DFT results

When Ge-site-doped SiGe (F-43m) with 8.7×10²⁰ Ga atoms per cm³ (3.7% of that sublattice) (ordered alloy, periodic array of neutral dopants, at the undoped r2SCAN lattice, no spin-orbit coupling) is calculated with LAK on r2SCAN geometries (remark: not checked against measurements), the hole Fermi energy Ev − EF of the undoped host at equal hole density in the rigid-band approximation is 0.321 eV and the density of states at the Fermi energy for a rigid-band model of the pristine host with equal hole density is 4.4e+21 per eV per cm³.
We ran LAK on r2SCAN+rVV10 geometries on substitutionally doped 2H-MoS₂ (P63/mmc, As on S, site fraction 6.25%, N_As = 2.3×10²¹ cm⁻³) (bulk layered crystal, periodic array of neutral dopants, at the undoped r2SCAN+rVV10 lattice, no spin-orbit coupling) (remark: not checked against measurements) and found that its valence band maximum relative to the Fermi level in the undoped crystal with the same hole density and a uniform neutralising background is 0.716 eV.
We ran TASK on r2SCAN geometries on Ge-site-doped SiGe (F-43m) with 7.3×10²⁰ Tl atoms per cm³ (3.12% of that sublattice) (ordered alloy, periodic array of neutral dopants, at the undoped r2SCAN lattice, no spin-orbit coupling) (remark: not checked against measurements) and found that its EV − EF is 0.303 eV and its conduction band minimum relative to the Fermi level is 1.256 eV.
We ran r2SCAN meta-GGA on SiGe (F-43m) with Tl on 1.56% of the Ge sites (3.7×10²⁰ cm⁻³) (ordered alloy, periodic array of neutral dopants, at the undoped r2SCAN lattice, no spin-orbit coupling) (remark: not checked against measurements) and found that its valence band maximum relative to the Fermi level in the undoped crystal with the same hole density and a uniform neutralising background is 0.190 eV.
When 2H-WS₂ (P63/mmc) substitutionally doped with niobium to 7.7×10²⁰ cm⁻³ (4.17% of the tungsten sites) (bulk layered crystal, periodic array of neutral dopants, at the undoped r2SCAN+rVV10 lattice, no spin-orbit coupling) is calculated with HSE06 on r2SCAN+rVV10 geometries (remark: not checked against measurements), the valence band maximum relative to the Fermi level in the undoped crystal with the same hole density and a uniform neutralising background is 0.469 eV.
We ran TASK on r2SCAN+rVV10 geometries on substitutionally doped 2H-WSe₂ (P63/mmc, Nb on W, site fraction 12.5%, N_Nb = 2.0×10²¹ cm⁻³) (bulk layered crystal, periodic array of neutral dopants, at the undoped r2SCAN+rVV10 lattice, no spin-orbit coupling) (remark: not checked against measurements) and found that its hole Fermi energy Ev − EF of the undoped host at equal hole density in the rigid-band approximation is 0.460 eV and its density of states at the Fermi energy for a rigid-band model of the pristine host with equal hole density is 1.1e+22 per eV per cm³.
When Be-doped GaN (P63mc, 2.08% of Ga sites substituted, 9.2×10²⁰ cm⁻³) (periodic array of neutral dopants, at the undoped r2SCAN lattice, no spin-orbit coupling) is calculated with LAK on r2SCAN geometries (remark: not checked against measurements), the hole Fermi energy Ev − EF of the undoped host at equal hole density in the rigid-band approximation is 0.133 eV and the density of states at the Fermi energy for a rigid-band model of the pristine host with equal hole density is 1.1e+22 per eV per cm³.
We ran TASK on r2SCAN+rVV10 geometries on 2H-MoSe₂ (P63/mmc) substitutionally doped with tantalum to 6.7×10²⁰ cm⁻³ (4.17% of the molybdenum sites) (bulk layered crystal, periodic array of neutral dopants, at the undoped r2SCAN+rVV10 lattice, no spin-orbit coupling) (remark: not checked against measurements) and found that its hole Fermi energy Ev − EF of the undoped host at equal hole density in the rigid-band approximation is 0.305 eV and its density of states at the Fermi energy for a rigid-band model of the pristine host with equal hole density is 3.7e+21 per eV per cm³.
We ran TASK on r2SCAN+rVV10 geometries on 2H-MoSe₂ (P63/mmc) substitutionally doped with arsenic to 5.0×10²⁰ cm⁻³ (1.56% of the selenium sites) (bulk layered crystal, periodic array of neutral dopants, at the undoped r2SCAN+rVV10 lattice, no spin-orbit coupling) (remark: not checked against measurements) and found that its hole Fermi energy Ev − EF of the undoped host at equal hole density in the rigid-band approximation is 0.254 eV and its density of states at the Fermi energy for a rigid-band model of the pristine host with equal hole density is 3.1e+21 per eV per cm³.
When Ge (Fd-3m) with In on 1.85% of the Ge sites (8.1×10²⁰ cm⁻³) (periodic array of neutral dopants, at the undoped r2SCAN lattice, no spin-orbit coupling, conduction band edge taken at L) is calculated with HSE06 on r2SCAN geometries (remark: not checked against measurements), the EV − EF is 0.363 eV and the conduction band minimum relative to the Fermi level is 0.978 eV.
We ran r2SCAN meta-GGA on bulk SiGe (F-43m) in which Al substitutes for 6.25% of the Ge (N_Al = 1.5×10²¹ cm⁻³) (ordered alloy, periodic array of neutral dopants, at the undoped r2SCAN lattice, no spin-orbit coupling) (remark: not checked against measurements) and found that its hole Fermi energy Ev − EF of the undoped host at equal hole density in the rigid-band approximation is 0.451 eV and its density of states at the Fermi energy for a rigid-band model of the pristine host with equal hole density is 5.5e+21 per eV per cm³.
When 2H-MoS₂ (P63/mmc) substitutionally doped with arsenic to 7.7×10²⁰ cm⁻³ (2.08% of the sulfur sites) (bulk layered crystal, periodic array of neutral dopants, at the undoped r2SCAN+rVV10 lattice, no spin-orbit coupling) is calculated with HSE06 on r2SCAN+rVV10 geometries (remark: not checked against measurements), the hole Fermi energy Ev − EF of the undoped host at equal hole density in the rigid-band approximation is 0.408 eV and the density of states at the Fermi energy for a rigid-band model of the pristine host with equal hole density is 3.2e+21 per eV per cm³.